DFT results

## ZB gallium arsenide, interstitial iron, charge +2, spin 2, about C3v symmetry, nucleus: As with 1 Fe at 2.48 Å and 4 Ga at 2.51 to 2.55 Å, 2.48 Å from the atom with the most spin, mean of 3 alike
DD-PBE0 on HSE06 geometries results
remark: the isotropic part lacks core polarization
⁷⁵As isotropic hfcc: 5.29 MHz
⁷⁵As dipolar hyperfine coupling A$_{dip}$ (A∥ = A$_{iso}$ + 2A_dip): 4.99 MHz